{"compound": "hexagonal LaSc₃", "space_group": "P6̄m2", "method": "rev-vdW-DF2", "calculated band gap [eV]": 0.00}
{"compound": "orthorhombic SSe₂Sn₄Te", "space_group": "Pmm2", "method": "r²SCAN", "calculated band gap [eV]": 0.00}
{"compound": "orthorhombic CuGe₃La₃", "space_group": "Imm2", "system": "-2% biaxial strain in the (001) plane", "method": "HISS", "calculated band gap [eV]": 0.00}
{"compound": "monoclinic AgAu₂", "space_group": "C2/m", "method": "PBEsol", "calculated band gap [eV]": 0.00}